First-principles data

Compound  Symmetry  Theory  Result
AcI2Cl  Cmcm  r2SCAN+rVV10  shortest Ac–Cl bond length 2.89 Å; shortest Ac–I bond length 3.41 Å
HfTaFe2  P4/mmm  r²SCAN  net magnetization 0.00 Bohr magnetons per atom
Na2LaAtO6  R-3, no. 148  r²SCAN  electron DOS mass mde 1.7 m_0; CB effective density of states at 300 K 5.7e+19 cm^-3; energy separation to the next conduction band 4.07 eV; effective hole mass 3.1 m_0; valence band DOS mass 7.1 m_0; effective density of states in the valence band at 300 K 4.8e+20 cm^-3
ScCmO4  P4/mmm, no. 123  r²SCAN  Bader volume averaged over Sc sites 8.4 Å3; Bader basin volume averaged over Cm sites 14.0 Å3; Bader volume averaged over O sites 11.9 Å3
Ba3Ag2In9  Immm, no. 71  r²SCAN  resistivity–mean free path product along the worst axis 49.3 ×10⁻¹⁶ Ω m²
La4Cu3MoO12  P21/m  r²SCAN  first-order pressure coefficient of the electronic gap -1.4 meV/GPa; theoretical band gap volume deformation potential 0.16 eV; theoretical slope of the minimum direct gap vs. ln(V/V0) 0.16 eV; fractional change in magnetic moment per fractional change in volume 0.18; bulk modulus B 115 GPa
SrEuCl4  P4/mmm, no. 123  r2SCAN+rVV10  distance to the convex hull 17 meV per atom; atomisation energy per atom 4.47 eV atom⁻¹; theoretical density 3.82 g/cm³
C18H12N2O2Pt  P21/c  r2SCAN+rVV10  C 2p orbital occupancy per atom 2.6; C 2p-band center vs. VBM (occupied states) -5.68 eV; O 2p orbital occupancy per atom 4.7; O 2p-band center vs. VBM (occupied states) -4.84 eV
Tl2SmTbS4  P2/m, no. 10  r2SCAN+rVV10  shortest Tb–S bond length 2.76 Å; shortest Sm–S bond length 2.80 Å; shortest Tl–S bond length 3.20 Å
NpSnBr6  C2/m, no. 12  r2SCAN+rVV10  effective electron mass at 8° to the c direction 3.5 m_0; me* (8° from a*) 30 m_0
AlB2-type HoB2  -  r²SCAN  plasma frequency 5.42 eV; Fermi velocity vF (rms) 6.88 ×10⁵ m/s; resistivity–mean free path product (ρλ) 11.7 ×10⁻¹⁶ Ω m²; lowest plasma frequency ωp 5.05 eV; maximum plasma energy ħω_p 5.60 eV; electrical resistivity times electron mean free path (ρ·λ) for transport along the best axis 10.7 ×10⁻¹⁶ Ω m²
LiMnBr4  P-1, no. 2  r2SCAN+U+rVV10  CBM effective mass 2.30 m_0